DFT results

Compound, Symmetry, System, Method, Remark, Result
monoclinic Al2 As3 In1, Cc, -, r2SCAN+D4, -, formation energy -0.53 eV/atom
orthorhombic Cl2 O4 Sr1, Ccce, -, rev-vdW-DF2, -, theoretical smallest direct gap 2.247 eV
HfTi3Zn8, P3m1, "neutral Hf-on-Zn antisite (site 1 of 4), 36-atom cell", r2SCAN, -, density of states within about 0.4 eV of the Fermi level 0.469 states/eV per atom; spin polarisation near the Fermi level -9.28 %; net spin moment of the cell 14.74 μB; largest spin moment on one atom 1.346 μB
In4 P3 Sb1, -, "(11-20)-oriented slab, around 11 Å thick, {110} surface in the parent cubic setting, substitutional As on the outermost Sb sites", PBEsol, -, electron affinity 4.17 eV
tetragonal tungsten trioxide, P-42_1m, "Zr incorporated on the W sublattice (Zr_W), on 1 of 8 sublattice sites", r2SCAN, doubtful, substitution energy 1.05 eV
monoclinic Ca2 O5 W1(001) surface, C2, 5.4 Å thick film, HSE06, -, ionization energy 6.11 eV
orthorhombic F8 Li1 Na1 Y2, Cmcm, "neutral Li interstitial (Li_i), calculated in a cell of 24 atoms", HSE06, doubtful: two programs disagree under PBEsol, theoretical widest gap near the Fermi level 7.197 eV; theoretical gap between filled and empty levels 1.328 eV; net spin moment of the cell 1 μB
Sc4Ru3Si, P4/mmm, "(110) surface, 6.9 Å film", r2SCAN, -, mean distance to the nearest neighbour 2.693 Å; distance between the film's outermost nuclei 5.165 Å; shortest distance between two atoms 2.618 Å
cubic Mo3 N1 Ni2, P4_132, "neutral H interstitial defect (H_i), calculated in a cell of 24 atoms", vdW-DF3-opt2, -, density of states within about 0.4 eV of the Fermi level 0.578 states/eV per atom
Ta2SnSe4, Cm, "neutral Ta-on-Se antisite (3-fold site), 35-atom cell", r2SCAN, -, mean outward shift of the defect site's first shell of neighbours -0.039 Å; largest shift of a host atom 0.860 Å
trigonal Cu2 Mg3 Rh1, P-3m1, -, PET-OMAD-S (machine-learned potential), without LO-TO splitting, highest zone-center phonon frequency 296 cm-1
tetragonal Mg1 Rh5 Y4, P4/mmm, "Hf incorporated on the Y sublattice (Hf_Y) (14-fold site), on 1 of 16 sublattice sites", r2SCAN, -, density of states within about 0.4 eV of the Fermi level 0.409 states/eV per atom
Pb4CdSe2STe2, Cm, -, PBEsol, -, hole mass (harmonic mean over directions) 0.258 m_e; energy of mixing from Pb4CdSe3Te2 and Pb4CdS3Te2 in the R-3m structure 1.054 meV/atom
tetragonal magnesium boron nitride, P4/mmm, "Lu incorporated on the Mg sublattice (Lu_Mg) (4-fold site), on 1 of 12 sublattice sites", MACE-MPA-0 (machine-learned potential), -, substitution energy -2.28 eV
TaPd12Sn3, P4/mmm, "Ga substituting for Sn (site 2 of 2), 1 in 6", r2SCAN, -, lattice constant a 3.967 Å; lattice constant c 15.91 Å; mean distance from the doped site to its 12 nearest neighbours 2.801 Å; change in volume per atom -1.046 %
monoclinic Cr1 Nb1 O6 Sr2, C2/m, "S incorporated on the O sublattice (S_O) (5-fold site), on 1 of 18 sublattice sites", N12, not the ground state; doubtful: it includes the strain energy of another functional's geometry, substitution energy 4.16 eV